DFT results

In$_{2}$Mg$_{3}$O$_{8}$Sn [Cm, #8], neutral V$_{\mathrm{O}}$ defect (site 2 of 8), 28 atoms per supercell, pure elements as reference by r²SCAN -> energy of formation 4.80 eV
(1 0 0)-oriented Na$_{2}$PS$_{4}$Tl surface [I$\bar{4}$2m, #121], film 7.0 angstroms in thickness by HISS+SOC -> electron affinity (EA) 3.31 eV
HfV2SnS8 [Pm], sheet, 2 layers by BEEF-vdW -> DOS within ~0.2 eV of E$_{F}$ 0.396 states/eV per atom, spin polarisation of the electronic states near the Fermi level 93.07 %, maximum spin magnetic moment on a single atom 1.117 μ_B
AlGa$_{3}$In$_{4}$P$_{8}$ [Cm, #8], neutral V$_{\mathrm{Ga}}$ defect (site 1 of 2), 32-atom supercell by r²SCAN -> net spin magnetization integrated over the cell 1.05 μ_B, maximum spin magnetic moment on a single atom 0.429 μ_B
NaBe4As3 [P4/mmm], neutral H interstitial, 64-atom cell by GGA-PBEsol (remark: doubtful: the moment doesn't fit the electron count, so bands are partly filled on this k-mesh) -> calculated energy separation between the highest filled and lowest empty states 0.000 eV
Co$_{6}$IrNi [P$\bar{6}$m2, #187], neutral V$_{\mathrm{Co}}$ defect (site 1 of 2), 24-atom supercell by r²SCAN+rVV10 -> DOS within ~0.4 eV of E$_{F}$ 0.816 states/eV per atom, spin polarisation of the electronic states near the Fermi level -58.75 %, net spin magnetization integrated over the cell 35.72 μ_B, maximum spin magnetic moment on a single atom 2.014 μ_B
AgScSn [P6$_{3}$mc, #186], Sb$_{\mathrm{Sn}}$ defect, 1 out of 12 by r²SCAN -> DOS within ~0.4 eV of E$_{F}$ 0.317 states/eV per atom
In$_{3}$O$_{2}$Sr$_{9}$ [P$\bar{3}$m1, #164] by HSE -> DOS within ~0.4 eV of E$_{F}$ 0.696 states/eV per atom
zinc-blende CSn by HSE (remark: doubtful: it includes the strain energy of another functional's geometry) -> alloy formation energy referenced to the Fd$\bar{3}$m phases of tin and carbon 774.5 meV/atom
(1 0 0)-oriented As$_{2}$CoCr surface [Pmn2$_{1}$, #31], film 6.9 angstroms in thickness by DFT-LDA -> net magnetization 0.57 μB/atom
In$_{6}$N$_{8}$SiZn [P$\bar{4}$2m, #111], Al$_{\mathrm{Si}}$ defect, 1 out of 4 by r²SCAN+rVV10 -> maximum spin magnetic moment on a single atom 0.065 μ_B
(1 0 0)-oriented Ag$_{4}$Zn$_{5}$ surface [I4/mmm, #139], film 8.2 angstroms in thickness by DFT-LDA -> electron work function 4.00 eV
C$_{7}$Nb$_{3}$Ta$_{2}$V$_{2}$ [R3m, #160] by GGA-PBEsol -> formation energy per atom -0.59 eV/atom
Ba4Sr4CuAg3Sb4 [P-43m] by r²SCAN -> formation energy per atom -0.78 eV/atom
(0 1 0)-oriented InPt$_{2}$Sr$_{2}$ surface [C2/c, #15], film 11.9 angstroms in thickness by HSE (remark: doubtful: it includes the strain energy of another functional's geometry) -> E$_{surf}$ 0.93 J m⁻²
beta-BeO by SOGGA11 -> onset of the high-absorption region (α ≥ 10/μm) 8.227 eV, reflectance at 589 nm 6.851 %, n at 589 nm 1.709, extinction coefficient k at 589 nm 0.000, n at 193 nm 1.876, extinction coefficient k at 193 nm 0.000; vs experiment: BeO (bromellite (wurtzite type), P63mc): refractive index 1.719 (at 589 nm)